Simulation summary

crystal  symmetry  method  elastic constant C44 [GPa]  Poisson's ratio (Hill average)  longitudinal speed of sound in a polycrystal [km/s]  transverse speed of sound in a polycrystal [km/s]  elastic Debye temperature [K]
LiAlPtSn  F-43m, cubic  DFT (LDA)  33.04  0.415  3.933  1.501  202.0